(O₂)ZrF₅ (space group Cmmm) was studied in r²SCAN+rVV10, where its electron mass (along b) equals 1.3 m_e, its electron mass (along c) equals 7.5 m_e and its electron mass (along a) equals 26 m_e.

C₂₃H₃₂N₄ (space group P1) was studied in r²SCAN+rVV10, where its electron mass (at 11° from c) equals 8.7 m_e, its electron mass (at 12° from the normal to the bc plane) equals 28 m_e and its electron mass (at 11° from the normal to the ac plane) equals 42 m_e.

Within r2SCAN, BiScS3 (space group R3c) is found to have an electron mass (in the ab plane) of 1.8 m_e and an electron mass (along c) of 0.54 m_e.

Within r²SCAN+U+rVV10, MnI₂·2H₂O (space group C2/m) is found to have an electron mass (normal to the ab plane) of 0.89 m_e, an electron mass (along a) of 4.8 m_e and an electron mass (along b) of 7.9 m_e.

Within r²SCAN+U, Li3NiCoMnO6 (space group C2) is found to have an electron mass (along [101]) of 2.0 m_e, an electron mass (along b) of 31 m_e and an electron mass (along [10−1]) of 33 m_e.

Ni(VO)₂(PO₄)₂·4H₂O (space group I4/m) was studied in r²SCAN+U, where its electron mass (in the ab plane) equals 5.3 m_e and its electron mass (along c) equals 21 m_e.

Ba2BiAlO6 (space group R-3m) was studied in r2SCAN, where its electron mass (in the ab plane) equals 0.34 m_e and its electron mass (along c) equals 0.37 m_e.

Within r2SCAN, HfZr2Ni4Bi2Sb2 (space group I-42m) is found to have an electron mass (in the ab plane) of 0.34 m_e and an electron mass (along c) of 0.92 m_e.

RbNa₂Au₃P₂ (space group R3̄m) was studied in r2SCAN, where its electron mass (in the ab plane) equals 0.20 m_e and its electron mass (along c) equals 0.56 m_e.

Within r2SCAN, KC₃O₄N₅ (space group P2₁/c) is found to have an electron mass (normal to the ab plane) of 3.8 m_e, an electron mass (along a) of 10 m_e and an electron mass (along b) of 21 m_e.

Within r²SCAN+rVV10, Fr₆SnCl₈ (space group R3̄) is found to have an electron mass (in the ab plane) of 1.2 m_e and an electron mass (along c) of 2.6 m_e.

FrCr₅Se₈ (space group C2/m) was studied in r2SCAN, where its electron mass (at 20° from [101]) equals 0.70 m_e, its electron mass (along b) equals 1.4 m_e and its electron mass (at 19° from [10−1]) equals 6.3 m_e.

Within r2SCAN, K₃Li₂NbF₉ (space group P3̄m1) is found to have an electron mass (in the ab plane) of 26 m_e.

Ba2MgO3 (space group C2/c) was studied in r2SCAN, where its electron mass (normal to the bc plane) equals 0.94 m_e, its electron mass (along b) equals 1.1 m_e and its electron mass (along c) equals 6.3 m_e.

FrEuCl₃ (space group I4/mcm) was studied in r²SCAN+rVV10, where its electron mass (in the ab plane) equals 0.37 m_e and its electron mass (along c) equals 0.38 m_e.

Rb₂Mg₃Cl₈ (space group C2/m) was studied in r²SCAN+rVV10, where its electron mass (at 4° from c) equals 0.49 m_e and its electron mass (across that direction) equals 0.44 m_e.

Within r²SCAN+U, LiCrV(P₂O₇)₂ (space group P1) is found to have an electron mass (along a) of 1.8 m_e.

Bi₄Te₅S (space group Cm) was studied in r²SCAN+rVV10, where its electron mass (along b) equals 0.14 m_e, its electron mass (along c) equals 0.18 m_e and its electron mass (normal to the bc plane) equals 1.1 m_e.

Within r2SCAN, Rb₂W₂O₃(O₂)₄·3H₂O (space group P1̄) is found to have an electron mass (at 7° from [11−1]) of 21 m_e.

Within r²SCAN+rVV10, C₁₄H₁₄CuN₂O₆ (space group P1̄) is found to have an electron mass (along a) of 6.5 m_e and an electron mass (at 5° from b) of 23 m_e.

Within r²SCAN+rVV10, C₂₈H₃₆S₂ (space group P1̄) is found to have an electron mass (at 3° from a) of 1.2 m_e, an electron mass (at 20° from c) of 11 m_e and an electron mass (at 11° from the normal to the ac plane) of 20 m_e.

Within r²SCAN+rVV10, ScTeCl (space group Pmmn) is found to have an electron mass (along b) of 1.1 m_e, an electron mass (along a) of 1.2 m_e and an electron mass (along c) of 3.0 m_e.

Within r2SCAN, Sr₂BiPtO₆ (space group C2/m) is found to have an electron mass (along b) of 8.4 m_e, an electron mass (at 3° from the normal to the ab plane) of 9.7 m_e and an electron mass (at 3° from a) of 26 m_e.

Within r2SCAN, CuAsO₄ (space group I4̄) is found to have an electron mass (in the ab plane) of 10 m_e and an electron mass (along c) of 16 m_e.